DFT (r2SCAN) gives a neutral V vacancy in alpha-Cu3V2O8 (P-1) (V-rich) a defect formation energy without geometry optimisation of 15.12 eV and a net magnetic moment change Δμ of 1 μ_B.
DFT (r2SCAN) gives a neutral oxygen-site vacancy in cubic dibismuth tricarbonate (Bi2(CO3)3) (#199) (site 24c at 0.0 0.13 0.27, O-rich) a defect formation energy without geometry optimisation of 4.71 eV and a net magnetic moment change Δμ of 0.0 μ_B.
DFT (r2SCAN) predicts that a neutral barium-site vacancy in hexagonal Pd5Ba (#191) (Ba-rich) has a defect formation energy without geometry optimisation of 5.27 eV and a net magnetic moment change Δμ of 0.0 μ_B.
r2SCAN+rVV10 gives a neutral Cl vacancy in Cs3In2Cl9 (R-3c) (site 36f at 0.0 0.17 0.41, Cl-rich) a defect formation energy without geometry optimisation of 3.43 eV and a net magnetic moment change Δμ of 1 μ_B.